DFT results

rev-vdW-DF2 gives AuSbF4 (Cmmm) a theoretical min. direct gap of 0.544 eV.
DFT-PBEsol predicts that Nb2CN (P4/mmm) has an average DOS within approximately ±0.4 eV of the Fermi level of 0.411 states/eV per atom and a ΔE relative to the R-3m configuration of 26.90 meV/atom.
r²SCAN0 predicts that Cu2TaNbS6 (Pmc21) (uniaxial [010] strain of +1.6%) has a theoretical energy band gap of 1.95 eV.
GFN1-xTB (tight binding) predicts that an isolated sheet of WMoSe4 (in-plane uniaxial ε = -0.75%, ⊥ shortest lattice translation) has an E_strained − E_unstrained of 0.502 meV/atom and an in-plane uniaxial stress (+ tensile, − compressive) of -0.685 N/m.
DFT-PBE gives hcp Ag (-3.6% (0001) biaxial strain) a lattice strain perpendicular to the (0001) planes of 2.936 %.
PBE+U predicts that Li2TaVO6 (R-3) has a hole conductivity effective mass (directional harmonic mean) of 1.874 mₑ.
MACE-MPA-0 (machine-learned potential) gives Sr3VMoO7 (I4mm) a compression modulus of 132 GPa.
PET-OMAD-S (machine-learned potential) gives Hg2Zn3S4Se (R3m) a frequency of the lowest Γ-point optical mode (negative values denote imaginary frequencies) of 21.50 cm-1.
PET-OMat-S (machine-learned potential) predicts that ZrNbIr2 (Amm2) (remark: without LO-TO splitting) has a highest optical phonon frequency at Γ of 198 cm-1.
DFT-PBE predicts that Zr2Mo2InTe8 (Imm2) (+1% biaxial strain in the (001) plane, other dimensions held) has a magnetic moment per atom of 0.05 μB per atom.
GFN1-xTB (tight binding) predicts that B2 AgCl has an energy relative to the rock-salt phase of 48.65 meV/atom.
DFT-PBEsol predicts that CaZn2PAs (P2/m) has a formation energy from the elements of -0.37 eV per atom.